Simulation summary

Compound	Space group	System	Theory	Remark	Result
RuTaHf2	P4/mmm	-	MACE-MPA-0 (machine-learned potential)	-	elastic constant C44 53.75 GPa; Poisson's ratio (Hill average) 0.358; longitudinal speed of sound in a polycrystal 4.140 km/s; transverse speed of sound in a polycrystal 1.945 km/s; elastic Debye temperature 246.1 K
LaFeSi2	Cmcm	-	HSE06 hybrid DFT	-	density of states within about 0.2 eV of the Fermi level 0.345 states/eV per atom
Al6CoMo4Fe	Amm2	-	PET-OMat-S (machine-learned potential)	-	lowest optical phonon at the zone centre (negative if imaginary) -138.5 cm⁻¹
PbLa2SrO6	R-3	-	MACE-MPA-0 (machine-learned potential)	-	shear modulus (Hill average) 42.30 GPa; Young's modulus (Hill average) 108.7 GPa; elastic constant C11 174.1 GPa; elastic constant C12 74.18 GPa; elastic constant C13 37.87 GPa; elastic constant C33 127.9 GPa
ZnAu3Y4	P4/mmm	-3% biaxial strain in the (001) plane	DFT (PBEsol)	-	density of states within about 0.2 eV of the Fermi level 0.683 states/eV per atom; mean in-plane stress, positive in tension -3.479 GPa
Sb3Cl14Br	I4/m	-	r2SCAN meta-GGA	-	volume 30 Å³/atom
Pb2AuPt	Pmma	-	MS2	doubtful: it includes the strain energy of another functional's geometry	energy relative to the P-3m1 structure 47.06 meV/atom
CaNi2Pd2Pb6	Amm2	-	PET-OMat-S (machine-learned potential)	-	volume 23 Å³/atom